Compound, Symmetry, Case, Method, Remark, Energy of formation [eV]
H4Na2Ni, I4/mmm, "neutral Na vacancy (V_Na), 35 atoms per supercell, pure elements as reference", r2SCAN+rVV10, -, 1.0
S5Sn4, I4/m, "neutral H in an interstitial position (H_i), 36-atom supercell, S-rich conditions", DFT-r2SCAN, -, 0.0
Ge3Si2, Imm2, "neutral Ge vacancy (V_Ge) (site 3 of 6), 30-atom supercell, Ge-rich conditions", DFT-r2SCAN, -, 3.5
Fe4Pd3Pt, Pmma, "neutral Pd vacancy (V_Pd) (site 3 of 3), 32 atoms per supercell, pure elements as reference", DFT-r2SCAN, doubtful: it includes the strain energy of another functional's geometry, 1.6
Cu7O12Y, Im-3, "neutral interstitial O (O_i), 40 atoms per supercell, pure elements as reference", DFT-r2SCAN, -, 2.6
quadruple perovskite Cu3Fe4LuO12, -, "neutral Fe vacancy (V_Fe), 40 atoms per supercell, pure elements as reference", DFT-r2SCAN, doubtful, 4.7
As2BaIrNi, I-4m2, "neutral Ba vacancy (V_Ba), 25 atoms per supercell, pure elements as reference", r2SCAN+rVV10, -, 2.9
Ga2Ir4MgSc, P4/mmm, "neutral Mg vacancy (V_Mg), 32 atoms per supercell, pure elements as reference", DFT-PBEsol, -, 2.8
O8Sr3Ta2, R-3m, "neutral Sr vacancy (V_Sr) (4-fold site), 52 atoms per supercell, pure elements as reference", DFT-PBEsol, doubtful: the cell's symmetry or starting geometry may have kept it from a lower structure, 8.9
L12 ScIr3, Pm-3m, "neutral Sc vacancy, 32-atom cell, Sc-rich", PET-MAD-S 1.6 (machine-learned potential), -, 5.5
BaCu2Ge2Y, P-3m1, "neutral Cu antisite on the Ge site (Cu_Ge), 24 atoms per supercell, pure elements as reference", DFT-r2SCAN, -, 1.6
CaCuMg, P31m, "neutral interstitial Ca (Ca_i), 27 atoms per supercell, pure elements as reference", DFT-r2SCAN, doubtful: a label or description may not fit the structure that was computed, 2.3
IrOTi3, I4/mcm, "neutral H in an interstitial position (H_i), 30 atoms per supercell, pure elements as reference", DFT-HSE06, doubtful: it includes the strain energy of another functional's geometry, 0.1
Al3V2, C2/m, "neutral vanadium antisite on the Al site (14-fold site), 30-atom supercell, V-rich conditions", DFT-PBEsol, -, 0.3
Na2SnF6, P42/mnm, "neutral Na interstitial, 36-atom cell, from the pure elements", DFT (LDA), doubtful: it includes the strain energy of another functional's geometry, -0.8
Ta5W2, R-3m, "neutral Ta antisite on the W site (Ta_W), 28-atom supercell, W-rich conditions", DFT-PBEsol, -, 0.4